slab model of the monoclinic ZrO2 (-111) surface (P21/c, free-standing, 6 cation layers), bare, with 1 Al-for-Zr and 1 F-for-O substitutions per 44 Å² cell in the outermost cation layer | r2SCAN+rVV10 (remark: not checked against measurements) | mean bond-vector displacement upon doping in cation plane 1 from the face nearest the dopants: 0.37 Å | mean bond-vector displacement upon doping in cation plane 2 from the face nearest the dopants: 0.18 Å | mean bond-vector displacement upon doping in cation plane 3 from the face nearest the dopants: 0.07 Å | mean bond-vector displacement upon doping in cation plane 4 from the face nearest the dopants: 0.04 Å | mean bond-vector displacement upon doping in cation plane 5 from the face nearest the dopants: 0.02 Å | mean bond-vector displacement upon doping in cation plane 6 from the face nearest the dopants: 0.01 Å
MFM capacitor at 0 V (ferroelectric: Pca21 Hf0.5Zr0.5O2 (111), both electrodes: Pt (111)), 6 cation planes thick, ordered alloy, fcc Pt strained to fit the film, abrupt single-domain model, polarization counted from cubic fluorite, with 1 O added for each outermost cation at its top interface, polarized away from the top interface, at the interface that the polarization points away from | r2SCAN+rVV10 (remark: not checked against measurements; an electrode reconstructed) | 2D density of Zr(film)···Pt(electrode) close contacts: 4.4 per nm² | min. contact length (film Zr to electrode Pt): 3.12 Å | interatomic distance averaged over Zr(film)···Pt(electrode) contacts: 3.24 Å
diamond cubic elemental silicon (Fd-3m, No. 227), bismuth substitutional adjacent to interstitial silicon, total spin moment of 0 μB in the +1 charge state and 1 μB in the 0 charge state, with a metastable structure in the 0 charge state | HISS (remark: from an extrapolated curve; such barriers missed their lab check, and real ones can be far lower) | ΔEb for electron capture, q = +1 (classical, from potential energy curves along the configuration coordinate): 0.10 eV
bare bixbyite In2O3(111), ligand transfer O* + SOBr2 → O-SOBr* + Br*, which hands Br to a top In atom (originally bonded to 5 O), 1.78 nm² cell | RPBE//r2SCAN+rVV10 (remark: not checked against measurements) | binding energy of the reactant on the surface before reaction (negative if bound): -0.01 eV | reaction energy from the separated reactants to the product: -0.18 eV
gaseous RhF(NH2), name: amidofluororhodium | binary-encounter-Bethe (BEB) theory on Hartree-Fock orbitals with an ωB97M-V threshold (remark: not checked against measurements; its ionization threshold is unsure; a ground state's spin is unsure) | total electron-impact ionization cross section Q_ion(10 eV): 0.0395 Å²
one B atom on free-standing monolayer h-BN with a 21.8° tilt boundary of pentagons and heptagons, with B-B bonds, the two faces of the relaxed defect are inequivalent, one labelled upper | HSE06-D3(BJ) on r2SCAN+rVV10 geometries (remark: barely checked against measurements) | binding energy at the most stable site (relative to the free atom, positive if bound): 2.80 eV | energy of the deepest site relative to adsorption on the pristine sheet: -2.21 eV
NaCl-type AlN with 4.17% Li and 8.33% Hf substitution on the cation sublattice, zero stress, one Al42Hf4Li2N48 special quasirandom structure (SQS) | r2SCAN (remark: not checked against measurements) | a: 4.110 Å
InGaZnO4 (amorphous, 6.9 surface OH per nm²), C atom (in C6H18N3Ta; bonded to 3 H and N; one of 6 alike) of the adsorbed product of the step O-H* + O-Ta(NMe2)4* → (O)2Ta(NMe2)3* + HNMe2 (earlier: Ta(NMe2)5 binds at O-H and loses NMe2 as HNMe2), adsorbed at an areal density of 0.86/nm² | r2SCAN ΔSCF on r2SCAN+rVV10 geometries (remark: not checked against measurements; one small patch, and a learned potential made the glass; the surface is metastable, as it has a lower form; the product may have lower forms) | C 1s CLS relative to the C bound to 3 H and N in gas-phase PDMAT: 0.36 eV | initial-state part of the C 1s shift (relative to C bonded to 3 H and N in gaseous Ta(NMe2)5): 1.10 eV | final-state (screening) part of the C 1s shift (relative to C bonded to 3 H and N in gaseous Ta(NMe2)5): -0.74 eV